First-principles data

tetragonal Li2HgSiTe4 [I-4, #82], wavelength: 2090 / at 2090 nm, r2SCAN carried to HSE06's gap by Miller's rule / maximum phase-matched effective nonlinear coefficient at 2090 nm: 56.27 pm/V / phase-matched figure of merit d_eff²/n³ at 2090 nm: 184.861 pm²/V² / orientationally averaged second-order non-linear coefficient d for a 2090 nm pump: 47.84 pm/V / d_max at 2090 nm for E(2ω) ∥ E(ω): 65.36 pm/V